Calculated properties

CsThSe2 (P63/mmc), (10-12) surface by r2SCAN+rVV10 -> specific surface energy 0.57 J m-2
C1 N4 Zr2 (P-3m1) by r2SCAN+rVV10 -> compression modulus 174 GPa
Y5SnTe5 (C2/m), compare: mixture by DFT (PBEsol) -> GGA-PBEsol atomic volume 30.52 Å^3/atom, PBEsol formation energy -1.350 eV/atom
O8 Sn1 W2 (P2/c) by the study of doping limits (r2SCAN, against HSE06's band edges) -> n-type pinning energy below the CBM -0.12 eV, p-type doping limit relative to the valence band maximum 2.15 eV